Simulation summary

According to r2SCAN, AgRhSe$_{4}$ (space group No. 10) has a colour CIELAB (L*) of 75, a colour CIELAB (a*) of 2, a colour CIELAB (b*) of 4 and a colour CIELAB (C*) of 4.
At the r2SCAN level, Gd$_{2}$Ir$_{2}$Cu (space group No. 71) shows a colour CIELAB (L*) of 75, a colour CIELAB (a*) of 0.00, a colour CIELAB (b*) of 1 and a colour CIELAB (C*) of 1.
According to r2SCAN, Sc$_{2}$AgSn$_{4}$ (space group No. 139) has a colour CIELAB (L*) of 83, a colour CIELAB (a*) of -1, a colour CIELAB (b*) of 3 and a colour CIELAB (C*) of 3.
At the r2SCAN level, CaLaPdSn$_{2}$ (space group No. 12) shows a colour CIELAB (L*) of 75, a colour CIELAB (a*) of -2, a colour CIELAB (b*) of 2 and a colour CIELAB (C*) of 3.
At the r2SCAN level, LaZnSi (space group No. 47) shows a colour CIELAB (L*) of 73, a colour CIELAB (a*) of 0.00, a colour CIELAB (b*) of 0.00 and a colour CIELAB (C*) of 0.00.
At the r2SCAN level, K (space group Fm-3m) shows a colour CIELAB (L*) of 97, a colour CIELAB (a*) of -1, a colour CIELAB (b*) of 4 and a colour CIELAB (C*) of 4.
At the r2SCAN level, Sr$_{2}$MgCu$_{2}$ (space group No. 71) shows a colour CIELAB (L*) of 86, a colour CIELAB (a*) of -2, a colour CIELAB (b*) of 8 and a colour CIELAB (C*) of 8.
According to r2SCAN, Pd$_{5}$Sb (space group No. 12) has a colour CIELAB (L*) of 83, a colour CIELAB (a*) of 1, a colour CIELAB (b*) of 4 and a colour CIELAB (C*) of 4.
At the r2SCAN level, Sc$_{5}$Pd$_{2}$Ga$_{5}$ (space group No. 71) shows a colour CIELAB (L*) of 78, a colour CIELAB (a*) of 0.00, a colour CIELAB (b*) of 0.00 and a colour CIELAB (C*) of 0.00.
At the r2SCAN level, ThAs2 (space group Pnma) shows a colour CIELAB (L*) of 77, a colour CIELAB (a*) of -4, a colour CIELAB (b*) of 0.00 and a colour CIELAB (C*) of 4.
At the r2SCAN level, Zr$_{6}$SiAs$_{2}$ (space group No. 189) shows a colour CIELAB (L*) of 82, a colour CIELAB (a*) of -3, a colour CIELAB (b*) of 23 and a colour CIELAB (C*) of 24.
At the r2SCAN level, LaRhAu$_{2}$ (space group No. 15) shows a colour CIELAB (L*) of 75, a colour CIELAB (a*) of -2, a colour CIELAB (b*) of 1 and a colour CIELAB (C*) of 2.
At the r2SCAN level, BaRhSiN (space group No. 129) shows a colour CIELAB (L*) of 68, a colour CIELAB (a*) of 1, a colour CIELAB (b*) of 5 and a colour CIELAB (C*) of 5.
At the r2SCAN level, FeRhIrAl (space group F-43m) shows a colour CIELAB (L*) of 79, a colour CIELAB (a*) of -2, a colour CIELAB (b*) of 1 and a colour CIELAB (C*) of 3.
At the r2SCAN level, Pt$_{3}$AuB (space group No. 12) shows a colour CIELAB (L*) of 81, a colour CIELAB (a*) of 1, a colour CIELAB (b*) of 13 and a colour CIELAB (C*) of 13.
At the r2SCAN level, LaNiIr (space group No. 187) shows a colour CIELAB (L*) of 80, a colour CIELAB (a*) of 3, a colour CIELAB (b*) of -3 and a colour CIELAB (C*) of 4.
According to r2SCAN, ordered Mg$_{2.5}$Zn$_{0.5}$In (space group No. 194) has a colour CIELAB (L*) of 91, a colour CIELAB (a*) of -1, a colour CIELAB (b*) of -2 and a colour CIELAB (C*) of 2.
According to r2SCAN, Li$_{5}$Sr$_{2}$Ag$_{5}$ (space group No. 47) has a colour CIELAB (L*) of 92, a colour CIELAB (a*) of -1, a colour CIELAB (b*) of 3 and a colour CIELAB (C*) of 3.
According to r2SCAN, Ba$_{3}$Pt$_{8}$Sn (space group No. 160) has a colour CIELAB (L*) of 77, a colour CIELAB (a*) of -1, a colour CIELAB (b*) of 2 and a colour CIELAB (C*) of 2.
At the r2SCAN level, Zr$_{6}$InBi (space group No. 38) shows a colour CIELAB (L*) of 78, a colour CIELAB (a*) of -1, a colour CIELAB (b*) of 3 and a colour CIELAB (C*) of 3.
According to r2SCAN, Ti$_{3}$Ni$_{2}$IrGa$_{3}$ (space group No. 189) has a colour CIELAB (L*) of 79, a colour CIELAB (a*) of -1, a colour CIELAB (b*) of 3 and a colour CIELAB (C*) of 3.
According to r2SCAN, Hf$_{4}$NbC$_{4}$ (space group No. 87) has a colour CIELAB (L*) of 73, a colour CIELAB (a*) of 2, a colour CIELAB (b*) of 8 and a colour CIELAB (C*) of 8.
According to r2SCAN, Ca$_{4}$PuH$_{10}$ (space group No. 166) has a colour CIELAB (L*) of 39, a colour CIELAB (a*) of 0.00, a colour CIELAB (b*) of -1 and a colour CIELAB (C*) of 1.
According to r2SCAN, YRhPdZn (space group No. 216) has a colour CIELAB (L*) of 79, a colour CIELAB (a*) of 1, a colour CIELAB (b*) of 7 and a colour CIELAB (C*) of 7.